Calculated properties

crystal, space group, functional, remark, formation enthalpy [eV atom⁻¹], measured
CaLaCoGa, F-43m, DFT-LDA, not the ground state; doubtful, -0.11, -
Cu₆NbTi, P4/mmm, GGA-PBEsol, -, 0.00, -
Hf3VC4, Pm-3m, GAM, -, -0.11, -
hexagonal TiZnO₃, -, vdW-DF-cx, doubtful: it includes the strain energy of another functional's geometry, -2.77, formation enthalpy -309.1 kcal/mol (298 K)
TiTaSi, Fmmm, HSE06 hybrid DFT, -, -0.74, -
GaAuScLi, F-43m, GGA-PBEsol, -, -0.68, -
YRh2B2, Fddd, LAK, doubtful: it includes the strain energy of another functional's geometry, -0.68, -
Sc2Hf2O7, C2/m, TM, doubtful: it includes the strain energy of another functional's geometry, -3.45, -
Cu₃HfS₄, P-43m, r2SCAN+SOC, -, -0.72, -
In₄YSr, I-4m2, SevenNet-0 (machine-learned potential), -, -0.34, -
Sn₃ZrS₈, R-3m, rVV10, -, -0.74, -
Pt₉NiMn₂, P-3m1, optB86b-vdW, doubtful: it includes the strain energy of another functional's geometry, -0.22, -
Sn₄PbTe₅, R-3m, PET-OMat-S (machine-learned potential), -, -0.32, -
Zn₂Rb₃KSe₄, Cm, HSE06 hybrid DFT, -, -1.16, -
Al₄Sb₃As, P-43m, r2SCAN meta-GGA, -, -0.34, -
TaLaO₄, I4₁/a, DFT-LDA, doubtful: it includes the strain energy of another functional's geometry, -3.58, -
CoMo₃, Pm-3n, r2SCAN+rVV10, -, 0.10, -
In₂Ag₄La, I4/mmm, AM05, doubtful: it includes the strain energy of another functional's geometry, -0.25, -
Cu₂La₂Mg₂Si₃Ge, C2, HSE06 hybrid DFT, -, -0.54, -
Au3Ga2B, Pmm2, DFT-LDA, doubtful: it includes the strain energy of another functional's geometry, 0.18, -
Hg2SiGeSe2, Pc, DFT-LDA, doubtful: it includes the strain energy of another functional's geometry, -0.04, -
LaMg₃Ca₂, P4/mmm, SevenNet-0 (machine-learned potential), -, -0.09, -
In₃Sc₂YTe₆, C2/m, vdW-DF-cx, -, -0.95, -
CuNi₄La, F-43m, DFT-LDA, -, -0.16, CuNi4La (P6/mmm): formation enthalpy -143.1 kJ/mol (298 K)
CaMg2Al2Se6, P1, GGA-PBEsol, -, -1.10, -
ZrAs2O6F2, P-3m1, rVV10, -, -2.09, -
Ga₂ZnCuBa, I-4m2, HSE06 hybrid DFT, -, -0.29, -
Ti3Ru, Fm-3m, r2SCAN meta-GGA, "doubtful: the cells may be in different spin or electronic states, so their differences needn't come from the stated change", -0.30, -
KRbLi2I4, Amm2, r2SCAN meta-GGA, -, -1.66, -
Sn2Ge2RuP4, P1, LAK, doubtful: it includes the strain energy of another functional's geometry, -0.11, -
CuMoTi, P4/nmm, HSE06 hybrid DFT, doubtful: it includes the strain energy of another functional's geometry, -0.15, -
InCu₂Ca, Pmma, SevenNet-l3i5 (machine-learned potential), -, -0.24, -